First-principles data

LiHTe (space group Pmc21, #26), (110) facet, 7.4 Å film by LDA -> ionisation energy 5.23 eV
In2AlAs3 (space group Imm2, #44), (010) facet, 18.9 Å film by LDA -> ionisation energy 5.12 eV
YZnAsO (space group R-3m, #166), (11-20) facet, 9.8 Å film by HISS -> ionisation energy 4.54 eV
CaCuBi (space group Pnma, #62), (010) facet, 11.5 Å film by r2SCAN -> ionisation energy 3.67 eV